Computed values

oxygen vacancy near the Si₄O₅N₂/Si(001) interface, at a depth of 3.4 Å in amorphous Si₄O₅N₂ from interface 2, 2-fold coordinated by Si by HSE06 (remark: one site in one model; one charge is only metastable; this method missed its lab check) -> +2/0 CTL with respect to the VBM of Si -0.54 eV, (+2/0) charge transition level below the CBM of Si 1.66 eV, (+2/0) charge transition level above the a-Si₄O₅N₂ VBM 1.78 eV, EC − Et (+2/0, a-Si₄O₅N₂) 4.22 eV, +1/0 CTL with respect to the VBM of Si -1.18 eV, (+1/0) charge transition level below the CBM of Si 2.31 eV
InGaZnO₄ quenched into the amorphous state at 3 K ps⁻¹, O atom (neighbours Ga at 1.82 Å (which has 4 O), Zn at 2.04 Å (4 O), In at 2.15 Å (5 O); 4.0 Å from the defect) at an O vacancy (charge 0; the missing O was bonded to 2 In and 1 Zn; nearest metals Zn at 1.6 Å, In at 1.9 Å, In at 1.9 Å, Ga at 3.3 Å and Zn at 3.6 Å) by HSE06 on r2SCAN geometries (remark: such values missed their lab check; a learned potential made the glass) -> C_Q (e²qQ/h) of ¹⁷O 3.87 MHz, EFG asymmetry parameter η 0.64
bare (111) face of copper, NH3 adsorbed on a full inhibitor layer of aniline (bound by aniline → C6H6N* + ½ H2; 5.4 per nm²), at a gas pressure of 10 Pa, in a 1.48 nm² simulation cell by transition-state theory on rev-vdW-DF2//r2SCAN+rVV10 (remark: r2SCAN+rVV10 missed its lab check on layers' densities and losses; the reference surface relaxed to a lower form) -> log10 θeq of the intact molecule at 250 °C, neglecting reactions -13.0
antipolar orthorhombic (Pbca) ZrO2 with Ce on 6.25% of the cation sites, with the dopants filling adjacent cation planes in turn, normal to the polar phase's c axis, Zr₃₀Ce₂O₆₄ supercell, zero stress by HSE06 on r2SCAN+rVV10 geometries (remark: not checked against measurements) -> highest occupied level relative to that of the polar Pca2_1 phase, aligned at the anions -0.12 eV, conduction-band-minimum shift from the polar Pca21 phase's value, anion-aligned -0.02 eV
diamond-cubic germanium, carbon interstitial (Cᵢ), M_tot = 1 μ_B at q = +1, M_tot = 0 μ_B at q = 0 by r²SCAN (remark: the spin is unsure; this method missed its lab check) -> (+/0) donor level above the valence band 0.16 eV, (+/0) donor level below the conduction band 0.29 eV
Sm-doped polar orthorhombic Hf₀.₅Zr₀.₅O₂ (Pca2₁) with Sm on 12.5% of cation sites and charge-compensating vacancies on 3.12% of O sites, fully relaxed (zero stress), one Hf₁₄Zr₁₄Sm₄O₆₂ SQS realization, single ferroelectric domain, Voigt axes 1 ∥ long lattice vector and 3 ∥ P counted from fluorite by HSE06 (remark: not checked against measurements; the polar phase is strongly distorted) -> piezoelectric coefficient d31 -0.2 pm/V, piezoelectric coefficient d32 -1.4 pm/V, piezoelectric coefficient d15 3.6 pm/V, piezoelectric coefficient d24 10.2 pm/V
lithium aluminide (LiAl) (Fd3̄m, #227), vacancy-mediated Li self-diffusion jump, 2.75 Å hop along (-0.25, 0.25, 0.25) in fractional coordinates by PBEsol + a wind-force scattering model (remark: the same calculation in r2SCAN missed its lab check; may be far off, as the crystal has few carriers; the calculated sign isn't robust) -> electron-wind coefficient K = Z*_wind ρ for current along the jump (negative for a push along the electron flow) -47 μΩ-cm
an isolated pair of neutral Sc and Lu atoms, lowest electronic state found, relative to the separate atoms by scalar-relativistic r2SCAN (remark: not checked against measurements) -> interaction energy ΔE_int at 2.2 Å -0.225 eV, interaction energy ΔE_int at 2.4 Å -0.977 eV
clean NiAl(110), O atom (bonded to C, and to Al of the surface) of intact adsorbed CF3COOH, coverage = 1.08/nm2 by r2SCAN on r2SCAN+rVV10 geometries -> ground-state Bader charge of O -1.34 e, Bader charge of O with the core hole (hole charge included) -0.81 e, increase in the adsorbate's Bader electron population with the core hole (an overestimate of the charge transfer) 0.50
clean TiN(100), reaction MoOF4 → MoOF3* + F* at a full inhibitor layer of aniline (bound by aniline → C6H6N* + ½ H2; 4.5 per nm²), less one molecule per cell,, 1.78 nm² supercell by rev-vdW-DF2//r2SCAN+rVV10 (remark: not checked against measurements) -> adsorbed-product state energy with respect to the isolated reactants -4.02 eV
free-standing ZrO₂ slab (parent phase: polar orthorhombic Pca21, orientation: (001), cation layers: 6), [001] polar axis, NH groups replacing oxygen one for one, 1 per 27 Å² on each face, face polarity from the unrelaxed cut by r2SCAN+rVV10 (remark: not checked against measurements; the film left that phase as it relaxed, and what it became depends on the search; sensitive to the arrangement of H; the k-mesh can miss a band edge) -> IE (positive polar face) 5.52 eV, ionisation potential at the negatively polarised face 5.52 eV, electron affinity χ of the positively poled surface 2.43 eV, χ (P⁻ surface) 2.43 eV, calculated bandgap (counting any surface states) 3.09 eV
As-terminated In₀.₅Ga₀.₅As(001) capped with Al₂O₃, In atom (bonded to 1 O at 2.25 Å and 3 As at 2.59 to 2.65 Å; bonded to the added O; 5.5 Å into the In0.5Ga0.5As from the interface) at O on As's site with added H (charge 0; 4.4 Å into the In0.5Ga0.5As from the interface) in a stack by PBEsol ΔSCF on HSE06 geometries (remark: atoms' shifts narrowly missed their lab check; one small model of the interface; the alloy is an ordered stand-in) -> In 3d CLS vs. the same atom with the defect absent 0.25 eV, In 3d initial-state shift referenced to the same atom without the defect 0.14 eV, final-state (screening) contribution to the In 3d binding energy shift relative to the same atom in the defect-free structure 0.11 eV